Simulation summary

Calculations on a (010) slab of orthorhombic ordered In$_{0.5}$Al$_{0.5}$N (space group #33) (10.0 Å thick layer) with HSEsol yield an electron affinity χ of 3.8 eV. Calculations on the (100) surface of InAlS2 (space group C2) (15.0 Å film) with optB88-vdW yield an electron affinity χ of 3.5 eV. Calculations on the (010) surface of CaP4 (space group P21/c) (5.2 Å film) with HISS yield an electron affinity χ of 4.4 eV. Calculations on a 2D form of monoclinic Ge1 S3 Sn1 (space group #14) (2L) with r2SCAN+rVV10 yield an electron affinity χ of 3.8 eV. Calculations on a (010) slab of monoclinic ordered InAs$_{0.2}$Sb$_{0.8}$ (space group #8) (6.8 Å thick layer) with HSE06 yield an electron affinity χ of 4.2 eV. With LDA, we obtain for the (010) surface of Bi2InS4Cl (space group C2/m) (3.9 Å film) an electron affinity χ of 4.3 eV. With HSE06, we obtain for a (100) slab of tetragonal O2 Pb1 (space group #87) (11.2 Å thick layer) an electron affinity χ of 7.3 eV. Calculations on a (001) slab of monoclinic Ga1 K1 Se2 (space group #15) (16.1 Å thick layer) with SCAN+rVV10 yield an electron affinity χ of 2.7 eV. With HSE06, we obtain for a (11$\bar{2}$0) slab of trigonal La1 O6 Sb1 Sn1 (space group #149) (10.7 Å thick layer) an electron affinity χ of 3.9 eV. With WC, we obtain for a (100) slab of tetragonal Cl4 H1 Na5 (space group #139) (3.9 Å thick layer) an electron affinity χ of 1.2 eV. With r2SCAN, we obtain for a (010) slab of orthorhombic Ir1 P1 Te1 (space group #29) (6.1 Å thick layer) an electron affinity χ of 4.3 eV. With TM, we obtain for a (100) slab of K2 Na1 Nb1 Se4 (approximately 12 Å thick, indexed in the ordered unit cell, with S on the outermost Se sites) (remark: doubtful: the cell isn't fully relaxed) an electron affinity χ of 3.7 eV. With BEEF-vdW, we obtain for a (100) slab of tetragonal K2 Na1 Nb1 O4 (space group #82) (11.4 Å thick layer) an electron affinity χ of 2.2 eV. Calculations on the (100) surface of RbMgAgTe2 (space group I-4m2) (9.0 Å film) with LDA yield an electron affinity χ of 3.2 eV. Calculations on a (100) slab of orthorhombic Cu2 Ge1 S2 Te1 (space group #44) (3.9 Å thick layer) with HLE16 yield an electron affinity χ of 5.2 eV. Calculations on a 2D form of Al1 Cl1 S1 with LDA (remark: doubtful) yield an electron affinity χ of 4.4 eV. Calculations on a (11$\bar{2}$0) slab of rhombohedral ordered BaS$_{0.25}$Se$_{0.75}$ (space group #166) (4.6 Å thick layer) with LDA yield an electron affinity χ of 1.2 eV. Calculations on a (010) slab of monoclinic As4 In2 Sr3 (space group #12) (8.7 Å thick layer) with r2SCAN yield an electron affinity χ of 3.0 eV. With PBEsol, we obtain for a (11$\bar{2}$0) slab of rhombohedral In5 N1 P2 Sb2 (space group #160) (6.3 Å thick layer) (remark: doubtful: the cells may differ in a second way, such as a distortion that only some of them made, so their differences needn't come from the stated change) an electron affinity χ of 4.4 eV. With r2SCAN, we obtain for a (110) slab of tetragonal Al1 N1 (space group #136) (13.1 Å thick layer) an electron affinity χ of 3.0 eV. When Al1 N1 (phase not stated) is measured, the electron affinity is 1.9 eV (clean surface, approximate). Calculations on a (101) slab of tetragonal Li1 S2 Y1 (space group #141) (9.7 Å thick layer) with r2SCAN+rVV10 yield an electron affinity χ of 3.3 eV. With HSE06@PBE, we obtain for a (11$\bar{2}$0) slab of hexagonal GaP (3.8 Å thick layer) an electron affinity χ of 3.5 eV. Measurements on GaP (zincblende, F-43m) find an electron affinity of 3.65 eV (300 K). Calculations on the (010) surface of HgSn3SbP (space group P21/m) (4.0 Å film) with HSE06 (remark: doubtful: this k-mesh is coarse for a metal) yield an electron affinity χ of 4.2 eV. Calculations on substitutional P on the S site (next to 1 Mn and 2 Ni) in a sheet of Mn1 Ni1 S4 (1 in every 24 substituted) with HISS (remark: doubtful) yield an electron affinity χ of 5.5 eV. Calculations on a (11$\bar{2}$0) slab of hexagonal Ag1 Ba2 Li1 P2 (space group #187) (4.4 Å thick layer) with PBEsol yield an electron affinity χ of 1.9 eV. With vdW-DF3-opt2, we obtain for the (010) surface of MgCd4Se5 (space group Cm) (8.6 Å film) an electron affinity χ of 4.5 eV. Calculations on a (010) slab of monoclinic ordered Hg$_{0.4}$Zn$_{0.6}$S$_{0.8}$Se$_{0.2}$ (space group #8) (7.9 Å thick layer) with BEEF-vdW yield an electron affinity χ of 4.6 eV. Calculations on a (11$\bar{2}$0) slab of rhombohedral Se1 Zn1 (space group #160) (8.0 Å thick layer) with r2SCAN yield an electron affinity χ of 3.5 eV. When Se1 Zn1 (cubic, F-43m) is measured, the electron affinity is 4.09 eV. Calculations on a (11$\bar{2}$0) slab of rhombohedral O6 Pb3 Sn1 (space group #148) (11.9 Å thick layer) with LDA yield an electron affinity χ of 4.6 eV. With HSE06, we obtain for a (100) slab of triclinic S1 Sc1 Se1 (space group #2) (3.7 Å thick layer) an electron affinity χ of 4.2 eV. Calculations on a (010) slab of orthorhombic ordered K$_{0.5}$Li$_{0.5}$Br (space group #63) (14.5 Å thick layer) with HSE06 yield an electron affinity χ of 2.2 eV. With r2SCAN+rVV10, we obtain for a (010) slab of orthorhombic Cu1 P1 S1 (space group #62) (3.5 Å thick layer) an electron affinity χ of 4.0 eV.